DFT results

At the PET-MAD-S 1.6 (machine-learned potential) level, FrRbK$_{2}$Br$_{4}$ (space group P2/m) shows a polycrystalline shear modulus in the Voigt-Reuss-Hill approximation of 7.02 GPa, a VRH Young's modulus of 17.64 GPa, a maximum phonon frequency at Γ (simulation cell) of 122.3 cm-1, a Voigt-Reuss-Hill Poisson ratio ν$_{VRH}$ of 0.256, an isotropic aggregate V$_{P}$ of 2.470 km/s and a polycrystalline transverse sound velocity of 1.414 km/s.
At the r²SCAN level, the (1 1 1) facet of L12 TaRh$_{3}$ (space group Pm$\bar{3}$m) (11.1 Å slab) shows a surface formation energy of 2.6 J m⁻².
According to EV93, Pb$_{8}$Se$_{3}$S$_{3}$Te$_{2}$ (space group F222) (remark: doubtful) has an orientationally averaged effective hole mass (harmonic average) of 0.131 m₀.
At the HSE level, Ca2NCl (space group P63/mmc) shows a calculated largest spacing between adjacent energy levels near the Fermi level of 3.636 eV and a calculated electronic gap between occupied and empty levels of 3.636 eV.
According to HSE06+D3(BJ), the point defect $\mathrm{Cu_{i}}$[0] in AuSb$_{2}$F$_{12}$ (space group P$\bar{1}$) (supercell of 30 atoms) has a DOS within ~0.4 eV of E$_{F}$ of 0.047 states/eV per atom, a degree of spin polarisation around E$_{F}$ of -43.28 %, a total spin moment m$_{s}$ of the cell of 1 μB and a largest local magnetic moment (spin contribution) of 0.733 μB.
According to GGA-PBEsol, a (100) film of Y2HfGa2 (about 14 Å thick (on the ordered crystal's own axes)) has a work function of 3.2 eV.
At the GGA-PBEsol level, the point defect $\mathrm{Se_{Te}}$ (3-fold site) in AgTe$_{3}$I (space group Pmna) (1 of 24 replaced) shows a substitution energy of 0.0 eV.
At the MS1 level, the point defect $\mathrm{V_{As}}$[0] (site 5 of 6) in In$_{2}$BAs$_{3}$ (space group P3m1) (48 atoms per supercell, pure elements as reference) (remark: doubtful: it includes the strain energy of another functional's geometry) shows an energy of formation of 1.6 eV.
At the GGA-PBEsol level, the point defect $\mathrm{Pb_{Sn}}$ (next to 2 Ge and 2 Sn) in SnGe$_{3}$ (space group P$\bar{1}$) (1 of 8 replaced) shows an a-axis lattice constant of 4.139 Å, a unit cell dimension b of 7.240 Å, a c of 14.58 Å, a ⟨d⟩ from the doped site to its 4 NNs of 2.775 Å and a volume change per atom of 0.595 %.
At the HSE level, a (110) slab of LaAgCu (~8 Å thick, indexed on the ordered crystal's axes, outermost La replaced by Lu) shows a DOS within ~0.2 eV of E$_{F}$ of 0.516 states/eV per atom.
At the PBEsol+SOC level, the (1 0 0) facet of CeIrGe$_{3}$ (space group I4mm) (4.4 Å slab) shows a net spin moment of 0.0 μB per atom.
According to rVV10, the point defect $\mathrm{Co_{Se}}$ (site 1 of 3) in HfSe$_{3}$ (space group P2$_{1}$/m) (1 of 24 replaced) (remark: doubtful) has a substitution energy of 1.1 eV.
According to PBEsol+DMFT, Y$_{2}$RuNi (space group P4/mmm) has a largest persistent d-electron local moment in the paramagnet of 0.054 μB, a highest instantaneous on-site magnetic moment of the d electrons of 1.441 μB and an effective mass enhancement of 1.206.
At the HSE level, the (0 0 1) facet of PbO$_{2}$ (space group Pnnm) (8.5 Å slab) (remark: doubtful: it includes the strain energy of another functional's geometry) shows a surface formation energy of 1.3 J m⁻².
At the GGA-PBEsol level, the point defect $\mathrm{Si_{Fe}}$ in epsilon-Fe (1 of 36 replaced) (remark: doubtful) shows a substitution energy of -1.1 eV.
According to WC, Nb substituting for Ge (4-fold site) in Ge3N4 (space group I41/amd) (1 in 12) (remark: doubtful: the moment doesn't fit the electron count, so bands are partly filled on this k-mesh) has a total spin moment m$_{s}$ of the cell of 0.750 μB and a largest local magnetic moment (spin contribution) of 0.231 μB.
According to r²SCAN, MgAgSn (space group F$\bar{4}$3m) has a ΔE$_{f}$ of -0.2 eV/atom.
When Mn3B4 (Immm) is measured, the ordered moment is 2.92 μB (orthorhombic, for Mn, 4.2 K, Mn I site). At the HISS level, Mn$_{3}$B$_{4}$ (space group Immm) shows a DOS within ~0.2 eV of E$_{F}$ of 0.178 states/eV per atom, a degree of spin polarisation around E$_{F}$ of -4.63 % and a largest local magnetic moment (spin contribution) of 3.437 μB.
At the GGA-PBEsol level, a (101) slab of MnFe$_{2}$Al$_{3}$ (≈8-Å-thick layer, film plane {310} in the underlying cubic frame, outermost Al exchanged for Cd) shows a DOS within ~0.2 eV of E$_{F}$ of 0.926 states/eV per atom and a largest local magnetic moment (spin contribution) of 3.043 μB.
At the HSE level, Ir substituting for Si in SrSiO3 (space group Pm-3m) (12.5% Ir) (remark: doubtful: the cells may be in different spin or electronic states, so their differences needn't come from the stated change) shows a calculated largest spacing between adjacent energy levels near the Fermi level of 2.548 eV, a calculated electronic gap between occupied and empty levels of 1.234 eV and a largest local magnetic moment (spin contribution) of 0.618 μB.
According to GGA-PBEsol, HfZr4Ti2N7 (space group R3m) has a DOS within ~0.4 eV of E$_{F}$ of 0.347 states/eV per atom.
At the GGA-PBEsol level, Cr$_{2}$Fe (space group Fmmm) shows a DOS within ~0.2 eV of E$_{F}$ of 0.876 states/eV per atom, a Fermi-surface average of v$_{F}$ of 3.804 10⁵ m/s, a degree of spin polarisation around E$_{F}$ of 10.51 %, a polycrystalline shear modulus in the Voigt-Reuss-Hill approximation of 121.5 GPa, a VRH Young's modulus of 315.3 GPa and a largest local magnetic moment (spin contribution) of 1.874 μB.
According to r²SCAN, Sr2CuPAs (space group Cmc21) has a ΔE$_{f}$ of -1.0 eV/atom.
According to PET-OMAD-S (machine-learned potential), La$_{3}$RhAg$_{2}$In$_{3}$ (space group P$\bar{6}$2m) has a ΔE$_{f}$ of -0.6 eV/atom.
According to SOGGA, MgTa$_{2}$S$_{4}$ (space group Pnnm) has an incompressibility of 99 GPa.
At the LDA level, the (010) surface of Ga2V2O7 (space group C2/m) (12.8 Å film) shows a work function of 4.9 eV.
At the MGGAC level, the (1 1 1) facet of Pd$_{6}$Ag$_{2}$B (space group Fm$\bar{3}$m) (18.5 Å slab) shows a work function of 4.9 eV.
According to MACE-MPA-0 (machine-learned potential), the (1 1 0) facet of MoMnFeGa (space group F$\bar{4}$3m) (4.1 Å slab) has a surface formation energy of 1.9 J m⁻².
At the GGA-PBEsol level, Ca$_{4}$Ir$_{4}$SO$_{13}$ (space group P1) (pair in the middle configuration) (remark: doubtful: the reference from which the result counts may be unsound) shows a pair interaction energy E$_{int}$ (negative values indicate attraction) of -0.347 eV.
According to GGA-PBEsol, the (1 0 0) facet of La$_{3}$Si$_{2}$C$_{2}$ (space group I4/mmm) (7.6 Å slab) has a work function of 3.1 eV.
According to GGA-PBEsol, WGeAs (space group C2/m) has a ΔE$_{f}$ of -0.1 eV/atom.
According to HSE, Y2Pd6B (space group R-3m) (remark: doubtful: it includes the strain energy of another functional's geometry) has a ΔE$_{f}$ of -1.0 eV/atom.